First-principles data

Compound & Symmetry & Case & Functional & Remark & Result \\
\hline
Si₄O₅N₂-covered Si(001) & - & Si atom (bonded to 1 O at 1.64 Å and 3 Si at 2.30 to 2.38 Å; 3.7 Å from the defect's centre; 2.4 Å into the Si from the interface) at an N vacancy (charge +1; 1.0 Å into the amorphous Si4O5N2 from the interface) in a stack & HSE06 ΔSCF & atoms' shifts narrowly missed their lab check; one small model of the interface; atoms move off their sites; the frozen core made Si's shifts 12% too large in test molecules & defect-induced shift in the Si 2p binding energy of the same atom 0.54 eV \\
4H-silicon carbide & P6₃mc & N_C-B_C, 4H polytype, charge 0, on the C site with 4 Si at 1.89 Å and the C site with 4 Si at 1.88 to 1.90 Å, atom: Si with 2 C at 1.88 Å, 1 B at 1.89 Å and 1 N at 1.95 Å, 1.9 Å from the defect & r2SCAN ΔSCF & such values missed their lab check; the frozen core may make Si's shifts 10 to 20% too large & Si 2p core-level shift relative to the same site in the perfect crystal -0.13 eV; Si 2p BE shift referenced to the mean over Si sites in the pristine host -0.12 eV; initial-state contribution to the Si 2p core-level shift relative to the same site in the perfect crystal -0.09 eV; final-state relaxation contribution to the Si 2p BE shift from the perfect-lattice value at the same site -0.04 eV \\
nitrided SiO₂ layer on (001)-oriented Si & - & Si atom (bonded to 3 O at 1.60 to 1.63 Å and 1 S at 2.10 Å; bonded to the added S; 2.2 Å into the amorphous SiO2 from the interface) at an N dangling bond (backed by two Si) with S in place of the N (charge 0; 2.1 Å into the amorphous SiO2 from the interface) in a stack & HSE06 ΔSCF & atoms' shifts narrowly missed their lab check; one small model of the interface; the frozen core made Si's shifts 12% too large in test molecules & defect-induced shift in the Si 2p binding energy of the same atom 0.08 eV \\
bixbyite indium oxide & - & Si_In-N_O, charge 0, on the In site with 6 O at 2.13 to 2.23 Å, atom: Si with 3 O at 1.71 to 1.72 Å and 1 N at 1.72 Å, part of the defect & HSE06 ΔSCF on r2SCAN geometries & such values missed their lab check; the frozen core may make Si's shifts 10 to 20% too large & Si 2p core-level shift with respect to Si_In in the +1 charge state -1.33 eV \\
diamond cubic silicon & - & S_Si-N_Si, charge +1, atom: Si with 1 S at 2.31 Å and 3 Si at 2.33 to 2.37 Å, 2.3 Å from the defect & PBEsol ΔSCF on r2SCAN geometries & such values missed their lab check; one k-point can split like atoms by about 0.3 eV; the frozen core may make Si's shifts 10 to 20% too large & Si 2p core-level binding energy shift from the defect-free crystal 1.02 eV \\
HfO₂/SiO₂/Si₀.₇₅Ge₀.₂₅(001) (channel strained to Si) & - & Si atom (bonded to 1 H at 1.50 Å, 2 O at 1.63 to 1.64 Å and 1 Ge at 2.43 Å; bonded to the added H; 0.4 Å into the amorphous SiO2 from the Si0.75Ge0.25/SiO2 interface at the channel's upper face) at interstitial H (charge -1; 1.4 Å into the amorphous SiO2 from the Si0.75Ge0.25/SiO2 interface at the channel's upper face) in a stack & HSE06 ΔSCF & atoms' shifts narrowly missed their lab check; one small model of the interface; the alloy is an ordered stand-in; the frozen core made Si's shifts 12% too large in test molecules; includes this model's interface dipole & E_B(Si 2p) − ⟨E_B⟩(Si 2p inside defect-free Si₀.₇₅Ge₀.₂₅) 1.63 eV \\
beta-silicon nitride & P6₃/m & Ptᵢ defect, charge -2, atom: Si with 4 N at 1.77 to 1.85 Å and 1 Pt at 2.47 Å, 2.5 Å from the defect & PBEsol ΔSCF on r2SCAN geometries & such values missed their lab check; the frozen core may make Si's shifts 10 to 20% too large & Si 2p core-level binding energy shift from the defect-free crystal -1.24 eV \\
SiO₂ on 4H-SiC(0001) and (000-1) (model 3) & - & Si atom (bonded to 4 C at 1.83 to 1.89 Å; 1.8 Å from the defect's centre; 1.4 Å into the 4H-SiC from the interface at the C face (000-1) of 4H-SiC) at a C dangling bond (backed by three Si) (charge 0; spin moment 1 μB; 1.0 Å into the 4H-SiC from the interface at the C face (000-1) of 4H-SiC) in a stack & PBEsol ΔSCF on HSE06 geometries & atoms' shifts narrowly missed their lab check; one small model of the interface; the mean of any spin-split line; the frozen core made Si's shifts 12% too large in test molecules & defect-induced shift in the Si 2p binding energy of the same atom -0.13 eV \\